- cubic Ga₄ZnMnO₈ in F4̄3m: PBEsol+DMFT maximum dynamically screened moment of a d shell in the paramagnetic state 4.832 Bohr magnetons, instantaneous d-shell moment (maximum over sites) 4.849 Bohr magnetons
- cubic VCaO₃ in Pm3̄m: PBEsol+DMFT maximum dynamically screened moment of a d shell in the paramagnetic state 0.366 Bohr magnetons, instantaneous d-shell moment (maximum over sites) 1.571 Bohr magnetons, mass enhancement m*/m 1.593